Computed values

formula & space group & case & theory & remark & result \\
\hline
Cs3V2CrF12 & Amm2 & - & LDA & doubtful: it includes the strain energy of another functional's geometry & E_f -3.01 eV/atom \\
BaSrHf6O12 & R3m, #160 & - & PBE & - & density of electronic states g(E) within roughly 0.4 eV on either side of the Fermi level 0.471 states/eV per atom; mixing enthalpy with respect to R3m BaHf3O6 and R3m SrHf3O6 4.818 meV per atom \\
VSn2S3Se3 & Cm & sheet, 1 layer & PBE+D3(BJ) & - & avg. NN distance r_NN 2.521 Å; z_max − z_min of the atomic positions 3.335 Å; unit cell dimension a 3.595 Å; b lattice parameter 19.23 Å \\
MoGeSi & I4mm & (100) surface, 4.9 Å film & PBE & doubtful: it includes the strain energy of another functional's geometry & E_surf 2.21 J m⁻² \\
MgHgI4 & P21/m, #11 & - & MS2 & - & electron effective mass 0.36 mₑ \\
Si3C2Ge & Imm2 & - & PBE & - & unit cell dimension a 3.241 Å; b lattice parameter 10.22 Å; cell parameter along the c axis 4.853 Å; density ρ 3.739 g/cc; avg. NN distance r_NN 2.000 Å; shortest interatomic distance 1.927 Å \\
MnSb & - & thin (10-10)-oriented layer, approximately 10 Å thick, with P on the outermost Sb sites & LDA & - & magnetic moment per atom 1.47 μ_B/atom \\
Al2PAs(11-20) & R3m, #160 & 3.9 Å thick film & PBEsol & - & E_surf 0.73 J m⁻² \\
zircon-type YAsO4 & I41/amd & (110) surface, 10.0 Å film & LDA & - & electron affinity (EA) 4.38 eV \\
SnPS3 & R-3, #148 & two-dimensional crystal, 1 layer thick & r²SCAN+rVV10 & - & IP 5.95 eV \\
RuCo3Ni2(110) & Pmmm, #47 & 4.1 Å thick film & r2SCAN & - & magnetic moment per atom 1.40 μ_B/atom \\
Si3GeC4 & P-43m, #215 & - & PBEsol & - & computed band gap 1.51 eV \\